Simulation summary

According to optB88-vdW, orthorhombic WMnB4 in Immm, #71 has a DOS within ~0.4 eV of EF of 0.499 states/eV per atom, a spin polarisation in the vicinity of the Fermi level of 12.28 % and a highest spin magnetic moment among all atomic sites of 2.684 μ_B. At the DFT-HSE06 level, orthorhombic ordered Hf0.5Ti1.5N in Imma, #74 shows a DOS within ~0.4 eV of EF of 0.343 states/eV per atom. According to DFT (LDA), orthorhombic NiCu2Ta4 in Cmmm, #65 has a DOS within ~0.4 eV of EF of 0.867 states/eV per atom and a mixing energy relative to Ta4Cu3 and Ta4Ni3 in the P6/mmm structure of 15.10 meV per atom. At the r2SCAN+SOC level, tetragonal Ag3CuMg2Ca6 in I4mm, #107 shows a DOS within ~0.4 eV of EF of 0.690 states/eV per atom and a mixing energy relative to Ca3MgAg2 and Ca3MgCu2 in the P4/mmm structure of 4.130 meV per atom. At the DFT-r2SCAN level, tetragonal Ag6Sc2Mg3Ca in I4mm, #107 shows a DOS within ~0.4 eV of EF of 0.493 states/eV per atom, a highest phonon frequency at q = 0 for the cell used in the calculation of 231.1 cm⁻¹ and a mixing energy relative to Ca2ScAg3 and Mg2ScAg3 in the P4/mmm structure of 11.97 meV per atom. At the DFT-PBEsol level, cubic ordered MgZn0.25Cd0.75Al in P-43m, #215 shows a DOS within ~0.4 eV of EF of 0.361 states/eV per atom. At the N12 level, Cu3Sn2Pb in R32 (on the lattice of Ir3Sn2Pb) (remark: doubtful) shows a DOS within ~0.4 eV of EF of 0.345 states/eV per atom. At the DFT-r2SCAN level, Nb4Pt in C2/m shows a DOS within ~0.4 eV of EF of 0.816 states/eV per atom.